formula, case, functional, remark, ¹⁷O quadrupole coupling constant (C_Q) [MHz], ηQ
non-crystalline InGaZnO4, "O atom (bonded to 1 In, 1 Ga and 1 Zn; to 1 In, 2 Ga and 1 Zn without the defect; 3.22 Å from the defect) at interstitial H (charge -1; as a hydroxyl; nearest metals Zn at 2.2 Å, Zn at 2.3 Å, Ga at 2.4 Å, In at 2.7 Å and In at 3.0 Å)", r2SCAN, "such values missed their lab check; a learned potential made the glass; it may ionize in a larger cell; metals trap two of the electrons, and in HSE06 such forms are almost never as stable as charge +1; includes a lasting rearrangement of the glass", -4.01, 0.71